First-principles data

Mg on Zn's site next to N on O's site in InGaZnO4 in P2/m (with its cations ordered, on the O site with 2 Ga + 2 Zn neighbours at a mean 2.03 Å, net spin 1 μB at charge 0 and 0 μB at charge -1) was studied in HSE06 (remark: the pair isn't bound at some charges; such values missed their lab check), where its full width at half maximum of the emission band at 0 K for hole capture at charge -1 equals 0.47 eV. Within HISS, a nearest-neighbor C_Si–Cl_C pair in 4H-SiC (hk pair with h on the C sublattice and k on the Si sublattice, net magnetic moment 0 μB when the charge is +1 and 1 μB when it is 0) (remark: such values missed their lab check) is found to have a full width at half maximum of the emission band at 0 K for hole capture at charge 0 of 0.50 eV. A nearest-neighbor As_N–V_N pair in wurtzite GaN (total magnetization (μB): 0 for q = +1, 1 for q = 0, metastable minimum for q = +1) was studied in DD-r2SCAN (remark: such values missed their lab check), where its full width at half maximum of the emission band at 0 K for hole capture at charge 0 equals 0.39 eV. The Cu_Al defect in alpha-Al2O3 in R-3c (N↑ − N↓ equivalent to 1 μB at q = +1 and 2 μB at q = 0) was studied in DD-r2SCAN (remark: such values missed their lab check), where its luminescence band width at 0 K for capture of an electron by the defect with charge +1 equals 0.76 eV. The P_i defect in zinc-blende GaP in F-43m (total magnetization (μB): 0 for q = +1, 1 for q = 0, metastable minimum for q = 0) was studied in r2SCAN (remark: such values missed their lab check), where its full width at half maximum of the emission band at 0 K for hole capture at charge 0 equals 0.21 eV. Ca on Ga's site next to a vacancy of O in beta-Ga2O3 in C2/m (on the Ga site with 6 O neighbours at a mean 2.00 Å and the O site with 3 Ga neighbours at a mean 1.87 Å, net spin 1 μB at charge 0 and 0 μB at charge -1, in a metastable form at charge 0) was studied in HISS (remark: one charge is never the lowest (negative U); the host also self-traps holes; such values missed their lab check), where its full width at half maximum of the emission band at 0 K for hole capture at charge -1 equals 0.54 eV. The Co_Y defect in cubic Y2O3 in Ia-3 (Y site, CN = 6 (O), d_avg = 2.28 Å, M = 6 μB (q = +2), 5 μB (q = +1), metastable at q = +1) was studied in DD-r2SCAN (remark: the same atoms are lower as another defect; the spin is unsure; a lower electronic state was found; such values missed their lab check), where its luminescence band width at 0 K for capture of an electron by the defect with charge +2 equals 0.56 eV. Se on Si's site next to interstitial F in diamond cubic Si in Fd-3m (net spin 0 μB at charge +1 and 1 μB at charge 0) was studied in r2SCAN (remark: it has rearranged away from the named sites; depends on the cell's size; such values missed their lab check), where its full width at half maximum of the emission band at 0 K for hole capture at charge 0 equals 0.01 eV. Within r2SCAN, the Ti_B defect in zinc-blende BN (N↑ − N↓ equivalent to 1 μB at q = 0 and 2 μB at q = -1) (remark: such values missed their lab check) is found to have a full width at half maximum of the emission band at 0 K for hole capture at charge -1 of 0.52 eV. The Rh_Hf defect in HfZrO4 in Pc (total magnetization (μB): 1 for q = -2, 0 for q = -3, metastable minimum for q = -2) was studied in HISS (remark: such values missed their lab check), where its luminescence band width at 0 K for capture of an electron by the defect with charge -2 equals 0.53 eV. Within HISS, Br on O's site in bixbyite In2O3 in Ia-3 (net spin 1 μB at charge +2 and 0 μB at charge +1) (remark: such values missed their lab check) is found to have a luminescence band width at 0 K for capture of an electron by the defect with charge +2 of 0.46 eV. Within HSE06, the Ag_Ga defect in CuAu-I ordered InGaAs2 in P-4m2 (N↑ − N↓ equivalent to 1 μB at q = -1 and 0 μB at q = -2) (remark: such values missed their lab check) is found to have a full width at half maximum of the emission band at 0 K for hole capture at charge -2 of 0.08 eV.